DFT results

Q: What does r2SCAN on HSE06 geometries give for V_O–Sc_Hf in monoclinic HfO2 (charge +2, spin 1/2, on the O site with 3 Hf at a mean 2.08 Å, about C1 symmetry, nucleus: Hf with 7 O at 2.03 to 2.23 Å, 2.19 Å from the atom with the most spin) (remark: the isotropic part lacks core polarization)?
A: The Hf-177 isotropic HFCC is -12.3 MHz and the axial part (A∥ − A_iso)/2 of the ¹⁷⁷Hf hyperfine tensor is -0.25 MHz.

Q: What does r2SCAN on HSE06 geometries give for Mg on Hf's site next to Si on Hf's site in HfZrO4 [Pc] (polar orthorhombic phase, Hf and Zr in alternate (001) planes, charge -1, spin 1/2, about C1 symmetry, nucleus: Hf with 7 O at 2.08 to 2.22 Å, 3.51 Å from the atom with the most spin) (remark: this charge is never the stable one; the isotropic part lacks core polarization)?
A: The Hf-177 isotropic HFCC is -8.39 MHz and the axial part (A∥ − A_iso)/2 of the ¹⁷⁷Hf hyperfine tensor is 0.18 MHz.

Q: What does DD-PBE0 on HSE06 geometries give for Si on Hf's site next to a vacancy of Hf in HfSiO4 [I41/amd] (charge -1, spin 1/2, about C1 symmetry, nucleus: Hf with 8 O at 2.08 to 2.30 Å, 4.24 Å from the atom with the most spin) (remark: the isotropic part lacks core polarization)?
A: The Hf-177 isotropic HFCC is -1.31 MHz and the axial part (A∥ − A_iso)/2 of the ¹⁷⁷Hf hyperfine tensor is 0.13 MHz.